Calculated properties

MnC₄N₆ (manganese dicyanamide) (P4₂/mnm) was studied in r2SCAN meta-GGA, where its mean atoms-in-molecules (AIM) charge on Mn equals 1.60 e, its mean atoms-in-molecules (AIM) charge on C equals 1.78 e and its mean atoms-in-molecules (AIM) charge on N equals -1.46 e. Within r2SCAN+rVV10, CrTi2Te6 (C2/m) is found to have a mean atoms-in-molecules (AIM) charge on Cr of 0.97 e, a mean atoms-in-molecules (AIM) charge on Ti of 1.48 e and a mean atoms-in-molecules (AIM) charge on Te of -0.66 e. C₂₃H₄₅N₃O₃ (P1) was studied in r2SCAN+rVV10, where its mean atoms-in-molecules (AIM) charge on C equals 0.26 e, its mean atoms-in-molecules (AIM) charge on H equals 0.04 e, its mean atoms-in-molecules (AIM) charge on O equals -1.28 e and its mean atoms-in-molecules (AIM) charge on N equals -1.33 e. C₈H₈Cl₂O₄S (P-1) was studied in r2SCAN+rVV10, where its mean atoms-in-molecules (AIM) charge on C equals 0.49 e, its mean atoms-in-molecules (AIM) charge on H equals 0.15 e, its mean atoms-in-molecules (AIM) charge on O equals -1.19 e, its mean atoms-in-molecules (AIM) charge on S equals 0.04 e and its mean atoms-in-molecules (AIM) charge on Cl equals -0.20 e. Al1 Mg2 Sc1 (Cmcm) was studied in r2SCAN meta-GGA, where its mean atoms-in-molecules (AIM) charge on Sc equals 1.17 e and its mean atoms-in-molecules (AIM) charge on Al equals -3.15 e. Ga3 Li2 O8 Sb1 (R-3m) was studied in r2SCAN meta-GGA, where its mean atoms-in-molecules (AIM) charge on Li equals 0.90 e, its mean atoms-in-molecules (AIM) charge on Ga equals 1.97 e, its mean atoms-in-molecules (AIM) charge on Sb equals 3.01 e and its mean atoms-in-molecules (AIM) charge on O equals -1.34 e. NaNbO(SeO3)2 (Cmc21) was studied in r2SCAN+rVV10, where its mean atoms-in-molecules (AIM) charge on Na equals 0.90 e, its mean atoms-in-molecules (AIM) charge on Nb equals 2.90 e, its mean atoms-in-molecules (AIM) charge on Se equals 2.14 e and its mean atoms-in-molecules (AIM) charge on O equals -1.16 e. Within r2SCAN meta-GGA, Cs2 F8 P1 (C2/m) is found to have a mean atoms-in-molecules (AIM) charge on Cs of 0.96 e, a mean atoms-in-molecules (AIM) charge on P of 4.00 e and a mean atoms-in-molecules (AIM) charge on F of -0.74 e.